Formula	Space group	Case	Theory	Remark	Isotropic ¹⁴N hfcc [MHz]	¹⁴N anisotropic hyperfine constant b (A∥ = a + 2b) [MHz]	¹⁴N quadrupole coupling constant e²qQ/h [MHz]	η_EFG	Site spin magnetisation (Voronoi-cell integration) [electrons]	s-orbital spin population in the atom's PAW sphere [electrons]
h-BN	P63/mmc	C on B's site next to a vacancy of N, at the measured lattice, charge -1, spin 1/2, about C1 symmetry, nucleus: N with 2 B at 1.47 to 1.56 Å and 1 C at 1.60 Å, 1.6 Å from the atom with the most spin	HSE06 hybrid DFT	this charge is never the stable one	-2.85	3.18	3.44	0.21	0.044	-0.001